Calculated properties

Calculations on rock-salt tin arsenide in Fm-3m, No. 225 with PET-MAD-S 1.6 (machine-learned potential) yield a formation energy of -0.04 eV per atom.
Calculations on hexagonal NdIrAuSi<sub>3</sub> in P-6m2, No. 187 with PBE yield a formation energy of -0.40 eV per atom.
With PBEsol, we obtain for monoclinic Mg<sub>4</sub>CdZnO<sub>6</sub> in P2/m, No. 10 a formation energy of -2.25 eV per atom.
With RPBE, we obtain for tetragonal Ir<sub>5</sub>Sn<sub>7</sub> in I4mm, No. 107 (remark: doubtful: it includes the strain energy of another functional's geometry) a formation energy of -0.21 eV per atom.
Calculations on monoclinic AgCu<sub>2</sub>Al<sub>3</sub> in P2/m, No. 10 with PET-OMat-S (machine-learned potential) yield a formation energy of -0.10 eV per atom.
With rSCAN, we obtain for C40 vanadium disilicide a formation energy of -0.45 eV per atom. In experiments on it, the formation enthalpy is -30 kcal/mol (298 K).
Calculations on monoclinic Pb4SSeTe2 in C2/m, No. 12 with PBE yield a formation energy of -0.47 eV per atom.
With LDA, we obtain for 4H-silicon carbide a formation energy of -0.28 eV per atom. When it is measured, the formation enthalpy is -66.6 kJ/mol (4H).
Calculations on cubic Ti<sub>4</sub>Co<sub>7</sub>Si<sub>6</sub> in Im-3m, No. 229 with LAK (remark: doubtful: it includes the strain energy of another functional's geometry) yield a formation energy of -0.48 eV per atom.
With PET-MAD-S 1.6 (machine-learned potential), we obtain for orthorhombic ordered AlP<sub>0.25</sub>Sb<sub>0.75</sub> in Pmm2, No. 25 a formation energy of -0.33 eV per atom.
Calculations on MgP2O6 in P42/mnm with PBE yield a formation energy of -1.78 eV per atom.
With PBEsol, we obtain for tetragonal Lu<sub>2</sub>CoAl<sub>8</sub> in P4/mmm, No. 123 a formation energy of -0.45 eV per atom.